Computed values

compound, symmetry, case, experiment, method, remark, theoretical band gap [eV]
Hf4SO7, P1, +2% uniaxial strain along [010], -, HSE06@PBE, -, 4.67
La₂NF₂Br, P6̄m2, -, -, HSE06@PBE, doubtful, 4.85
LaLuAl2O6, I-42m, -, -, PBEsol, -, 3.80
Sr2ZrSnO6, P4/m, -, -, HSE06@PBE, -, 4.82
Zr₂S₂SeTe, Pm, -, -, vdW-DF, -, 0.00
ScMgSe₂I, I4̄m2, pressure: 3 GPa, -, HSE03, -, 2.48
zinc-blende BeSe, F-43m, -, band gap = 4.0 eV, GW (G0W0@PBEsol), -, 3.64
Ga5AlN6, P3m1, -, -, HSE06+D3(BJ)-ATM, -, 3.45